aqueous-phase scission of the silicon–germanium bond in SiH2(OH)-Ge(SiH3)3 (a molecular model for SiGe) by HF, 3 further explicit waters, etchant at 1 mol/L, associative path
functional: ωB97M-V/C-PCM//B3LYP-D4
remark: this method missed its lab check; in ωB97M-V/SMD it lies below a neighboring minimum, so is no barrier from that side; the vibrations don't confirm a saddle
Gibbs energy of the second transition state relative to the separated reactants (Si-Ge breaks, 25 °C): 53.2 kJ/mol

diamond (carbon), iron in an interstitial position, charge +1, 1 unpaired electron, no free-carrier scattering, 1e20 defects/cm³
functional: r2SCAN + T-matrix and Boltzmann transport
remark: this method missed its lab check on dopants that give free carriers; leaves out scattering by the defect's spin or reorientation
lattice thermal conductivity at 300 K (with only the defect's force-constant change, as if it had no mass): 541 W/(m K)

a-Si3N4, reaction Si-N + NH3 → Si-NH2 + H-N of one molecule with one Si-N bond, at one 1.74 Å bond picked as typical, with the attacked Si bonded to 4 N, and the leaving N to 3 Si at angles of 109° and 130° to the bond, in the product
functional: r2SCAN+rVV10
remark: a learned potential made the glass; other bonds change too; the attacked bond doesn't fully break
distance from the attacked Si to the leaving N: 1.88 Å
distance from the attacked Si to the molecule's N: 1.95 Å
distance from the molecule's N to the transferred H: 3.47 Å
distance from the leaving N to the transferred H: 1.05 Å

CH3CHCHCH2 adsorbed on Ir(111)
functional: rev-vdW-DF2
net Bader charge on the adsorbate: -0.02 e
work function change on adsorption (one adsorbate per 1.03 nm²): -0.91 eV
highest harmonic wavenumber of the adsorbate: 3044 cm-1

clean (0001) surface of ruthenium, reaction [C2H3O2]* + HfCpCl3 → Cl* + [C2H3O2]Hf(C5H5)Cl2* (HfCpCl3 = trichloro(cyclopentadienyl)hafnium) at a full inhibitor layer of acetic acid (bound by AcOH → C2H3O2* + ½ H2; 7.6 per nm²), 1.57 nm² cell, gas at 10 Pa
functional: transition-state theory on r2SCAN+rVV10
remark: not checked against measurements; a higher saddle may lie on the way; with estimated vibrations
Arrhenius activation energy of the reaction from the adsorbed state (250 °C): 2.35 eV
log10 of the prefactor of the reaction from the adsorbed state in s⁻¹ (250 °C): 11.8
log10 of the rate constant of the reaction from the adsorbed state in s⁻¹ (250 °C): -10.9
log10 of the reaction probability per collision (250 °C): -25.3

gas-phase reaction SiH3(CF3) → SiH3 + CF3
functional: a collision-limit estimate on PBE0-D3(BJ)
remark: not checked against measurements
log10 of an upper bound on the high-pressure rate constant in s⁻¹ (200 °C): -18.1
log10 of an upper bound on the high-pressure rate constant in s⁻¹ (300 °C): -11.7
log10 of an upper bound on the high-pressure rate constant in s⁻¹ (400 °C): -7.3

reaction Sc(cyclo[C(CH2)CHCHCHCH])* → Sc* + cyclo[C(CH2)CHCHCHCH]* on Al/Sc-terminated Al3Sc(111) precovered with 12.1 N per nm², 1.16 nm² cell
functional: optB88-vdW//rev-vdW-DF2
remark: the same calculation in rev-vdW-DF2 missed its lab check on clean surfaces' barriers; the layer has a lower arrangement that the search missed; the surface itself rearranges; counts from the reactant's rearranged layer; the top may be too high, as its layer is in a higher form than the reactant's; may include a further rebuilding of the surface
energy of the transition state less that on the clean surface, both relative to the gas: -1.55 eV

fifth transition state in the aqueous cleavage of the Ge-N bond of Ge(OH)3-NH2 (a cluster model of the oxidised surface of a nitride of Ge) by H2O2 (keeping its O-O bond), 3 further explicit waters, etchant at 1 mol/L, associative path; at this point: Ge-N breaks
functional: B3LYP-D4/C-PCM
Ge-N distance (bond to the leaving group): 2.956 Å
magnitude of the imaginary frequency: 140 cm-1

clean rutile TiO2(110) surface after O → 2 F exchange at 2.6 O sites per nm², 1.15 nm² cell
functional: rev-vdW-DF2//r2SCAN+rVV10
remark: sensitive to the slab's thickness
shift of the vacuum level from the unmodified surface (against the potential deep in the slab): 0.85 eV

a-InGaZnO4 (low density, 4.75 g/cc), Zn atom (bonded to 4 O; 2.61 Å from the defect) at interstitial H (charge -1; as a hydroxyl; nearest metals Zn at 2.6 Å, Zn at 2.6 Å, In at 2.7 Å, Ga at 2.8 Å and Ga at 3.1 Å)
functional: DFT (r2SCAN)
remark: not checked against measurements; a learned potential made the glass; metals trap two of the electrons, and in HSE06 such forms are almost never as stable as charge +1; without the cell's charged background, about 0.2 eV higher per unit of positive charge; with the core hole its sign may differ
initial-state Zn 1s binding-energy shift (relative to its element's mean in the defect-free film): -0.16 eV
initial-state Zn 1s binding-energy shift (relative to the same atom without the defect): -0.27 eV

gas-phase reaction SiCl2(PMe3) → SiCl2 + PMe3
functional: CCSD(T)//PBE0-D3(BJ)
remark: not checked against measurements
bond dissociation enthalpy at 298 K: 100.0 kJ/mol

amorphous Al2O3 bearing 7.2 OH groups per square nanometer, N atom (bonded to 2 N) of intact adsorbed benzotriazole, coverage 0.90 per nm²
functional: PBEsol ΔSCF on r2SCAN+rVV10 geometries
remark: not checked against measurements; one small patch, and a learned potential made the glass; the surface is metastable, as it has a lower form
core-level N 1s binding-energy shift (relative to N bonded to 2 N in gaseous benzotriazole): -0.07 eV

polar orthorhombic hafnium dioxide [Pca21, No. 29], titanium in an interstitial position
functional: r2SCAN with HSE06 band edges
remark: a lower state may be missing; less sure for a partly filled d or f shell; a charge may not be stable; the host's gap may be too narrow
transition level above valence band (+2/+1): 4.21 eV
transition level below conduction band (+2/+1): 1.87 eV
transition level above valence band (+1/0): 4.43 eV
transition level below conduction band (+1/0): 1.65 eV

4H-silicon carbide [P63mc, No. 186], defect pair of a carbon antisite on the silicon site and a carbon interstitial, 4H polytype, charge +2, Cs symmetry, local vibrational mode: the highest of 5, shared by the defect's C and C
functional: HSE06 at r2SCAN's lattice
harmonic wavenumber: 1449 cm-1

Li-Si co-doped wurtzite AlN with 8.33% Li and 16.7% Si on the cation sites, stress-free, one quasi-random Al36Si8Li4N48 cell
functional: DFT (LDA)
longitudinal sound speed along c at open circuit: 10.82 km/s

Si-O bond cleavage in Si(OH)3-OH by HF in aqueous solution, 2 further explicit waters, etchant at 1 mol/L, associative path
functional: LC-ωPBE-D3(BJ)/SMD//B3LYP-D4
remark: this method missed its lab check
Gibbs energy of the reactant complex relative to the separated reactants (25 °C): 26.8 kJ/mol
Gibbs energy of the first transition state relative to the separated reactants (Si-F forms and 2 H transfers, 25 °C): 70.0 kJ/mol
Gibbs energy of the first intermediate relative to the separated reactants (adduct, 25 °C): 55.7 kJ/mol
Gibbs energy of the second intermediate relative to the separated reactants (adduct, 25 °C): 27.8 kJ/mol
Gibbs energy of the third transition state relative to the separated reactants (Si-O breaks, 25 °C): 31.7 kJ/mol
Gibbs energy of the product complex relative to the separated reactants (25 °C): 4.1 kJ/mol

PtCl2(CO)⁺ + CO + 2e⁻ channel in electron ionization of gas-phase PtCl2(CO)2
functional: PBE0-D3(BJ)//ωB97X-D3(BJ)
remark: not checked against measurements
thermochemical threshold energy at 0 K: 11.62 eV

gas-phase dissociative ionization e⁻ + Me2S2 → CH3SSCH2 + H⁺ + 2 e⁻, parent molecule: dimethyl disulfide
functional: B2GP-PLYP-D3(BJ)//ωB97X-D3(BJ)
remark: not checked against measurements
thermochemical threshold energy at 0 K: 17.54 eV

reaction Al(CH3CH(CH2)CH3)2(iPr-amd)* → Al(CH3CH(CH2)CH3)(iPr-amd)* + CH3CH(CH2)CH3* on Al-terminated θ-CuAl2(001), iPr-amd: N,N'-diisopropylacetamidinate
functional: optB88-vdW//rev-vdW-DF2
remark: this method puts whole depositions too far uphill
reaction energy (each species adsorbed separately): -0.64 eV

the reaction Al(CH3CH(CH2)CH3)2* → Al(CH3CH(CH2)CH3)* + CH3CH(CH2)CH3* on Al/Ni-terminated NiAl(110)
functional: RPBE//rev-vdW-DF2
remark: the saddle has no imaginary mode on a rigid slab
activation barrier from the adsorbed reactant: 0.57 eV

Si3N4 on (111)-oriented Si, N atom (bonded to 3 Si at 1.80 to 1.88 Å; 1.0 Å into the amorphous Si3N4 from the interface) in a stack
functional: r2SCAN ΔSCF on HSE06 geometries
remark: atoms' shifts narrowly missed their lab check; one small model of the interface
core-level N 1s binding-energy shift (relative to the mean line inside the amorphous Si3N4): -0.01 eV

non-crystalline Ga-Zn oxide of metal composition Ga:Zn = 1:1, Ga atom (neighbours O at 1.81, 1.84, 1.84 and 1.87 Å; nearest metal Ga at 3.00 Å; 4.94 Å from the defect) at an O vacancy (charge +1; the missing O was bonded to 2 Ga and 1 Zn; nearest metals Ga at 1.8 Å, Zn at 2.5 Å, Ga at 2.7 Å, Zn at 3.6 Å and Ga at 3.7 Å)
functional: DFT (r2SCAN)
remark: not checked against measurements; a learned potential made the glass; this method's Ga and In couplings were 30 to 70% too small in two measured radicals; the isotropic part lacks core polarization; this form is never the stable one in HSE06
isotropic ⁶⁹Ga hyperfine coupling: 64.9 MHz
principal ⁶⁹Ga hyperfine value (smallest in size): 61.3 MHz
principal ⁶⁹Ga hyperfine value (middle in size): 61.8 MHz
principal ⁶⁹Ga hyperfine value (largest in size): 71.5 MHz

a-InGaZnO (In:Ga:Zn = 5:1:6), In atom (bonded to 6 O; to 5 O without the defect; 3.76 Å from the defect) at an O vacancy (charge 0; the missing O was bonded to 1 In, 1 Ga and 1 Zn; nearest metals Ga at 1.5 Å, Zn at 1.7 Å, In at 2.4 Å, Zn at 3.2 Å and In at 3.7 Å)
functional: DFT (r2SCAN)
remark: not checked against measurements; a learned potential made the glass; with the core hole its sign may differ
initial-state In 1s binding-energy shift (relative to its element's mean in the defect-free film): 0.17 eV
initial-state In 1s binding-energy shift (relative to the same atom without the defect): -0.10 eV

the gas-phase dissociative ionization e⁻ + RhCp(chd) → Rh(chd)⁺ + Cp + 2 e⁻, chd: 1,3-cyclohexadiene
functional: r2SCAN-D4//ωB97X-D3(BJ)
remark: not checked against measurements
thermochemical threshold energy at 0 K: 10.25 eV

non-crystalline In-Zn oxide of metal composition In:Zn = 1:3, Zn atom (bonded to 4 O; 2.88 Å from the defect) at interstitial H (charge -1; as H on metal; nearest metals Zn at 1.7 Å, Zn at 1.7 Å, Zn at 2.9 Å, In at 2.9 Å and Zn at 3.1 Å)
functional: DFT (r2SCAN)
remark: such values missed their lab check; a learned potential made the glass; usually not the lowest form at this charge
quadrupole coupling C_Q of ⁶⁷Zn: -19.7 MHz
field-gradient asymmetry η: 0.67

gas-phase dissociation Ru(CO)2(CNMe)⁺ → Ru(CO)(CNMe)⁺ + CO, CNMe: methyl isocyanide
functional: ωB97M-V//ωB97X-D3(BJ)
remark: not checked against measurements; unsure, as CCSD(T) disagrees
dissociation energy at 0 K: 1.63 eV

oxygen vacancy (V_O) close to the interface between amorphous Al2O3 and amorphous InGa3Zn2O8, 5.2 Å into the amorphous Al2O3 from interface 1, total charge +2, reaction: H in the O vacancy + H on a nearby anion → the vacancy + H2
functional: HSE06 + transition-state theory with a kT/h prefactor
remark: one path at one site in one model; the H2 is bound to the site; the reactants have a lower arrangement; not checked against measurements
log10 of the zero-point-corrected forward rate per second (at 125 °C): 0.2
log10 of the zero-point-corrected forward rate per second (at 400 °C): 5.6

InGaZnO4 (R3m) with W on 11.1% of the In sites (1.4×10²¹ cm⁻³), crystal with Ga and Zn in separate layers, periodic array of neutral dopants, at the undoped r2SCAN lattice, site symmetry m, no spin-orbit coupling
functional: LAK on r2SCAN geometries
remark: not checked against measurements; dopant states pin the Fermi level, so the carrier count is an estimate
Fermi level above the conduction band edge: 0.788 eV

substrate-free film of 10 cation layers cut parallel to (11-20) from a wurtzite-type AlN crystal (P63mc), with 1 HF taken up on each face per 27 Å² cell
functional: one-shot HSE06 on r2SCAN+rVV10 orbitals and geometries
remark: not checked against measurements
surface energy (mean of both faces, relative to the crystal and free HF at 0 K): 0.66 J/m²
energy relative to the bulk wurtzite (P63mc) phase and free HF at 0 K: 110.3 meV per cation
energy change from the bare film (per HF taken up, negative if favorable): -2.985 eV

gas-phase dissociation O2⁻ → O⁻ + O, parent molecule: oxygen
functional: ωB97M-V//ωB97X-D3(BJ)
remark: not checked against measurements
dissociation energy at 0 K: 4.13 eV

SiH2Cl2* → SiHCl2* + H* on the Si/Ti-terminated C54-TiSi2(131) surface (lattice parameters a < b < c)
functional: harmonic transition-state theory on optB88-vdW//rev-vdW-DF2
remark: the same calculation in rev-vdW-DF2 missed its lab check on barriers; it probably has a faster way to split
log10 of the forward rate constant in s⁻¹ (200 °C): 12.4
log10 of the forward rate constant in s⁻¹ (300 °C): 12.4
log10 of the forward rate constant in s⁻¹ (400 °C): 12.4
log10 of the backward rate constant in s⁻¹ (300 °C, per site at unit coverages): 7.8
log10 of the reaction probability per collision from the gas (300 °C): 0.0

non-crystalline In-Zn oxide of metal composition In:Zn = 1:1, O atom (bonded to 3 In and 1 Zn; 3.32 Å from the defect) at an O vacancy (charge +2; the missing O was bonded to 3 In and 2 Zn; nearest metals In at 2.0 Å, In at 2.4 Å, Zn at 2.5 Å, Zn at 2.7 Å and In at 2.7 Å)
functional: LAK on r2SCAN geometries
remark: such values missed their lab check; a learned potential made the glass; the sign means little, as η is near 1
quadrupole coupling C_Q of ¹⁷O: -3.43 MHz